Simulation summary

1. In3 Pd2 Sc3(10-10) surface (P-62m), 6.4 Å film: optB88-vdW computed energy gap 0.00 eV
2. ordered Sn0.5Ge0.25Si0.25 (P-6m2), substitutional In impurity at the Si site (In(Si)), 1 in 8: PBEsol electronic density of states near the Fermi level (within about 0.4 eV) 0.127 states/eV per atom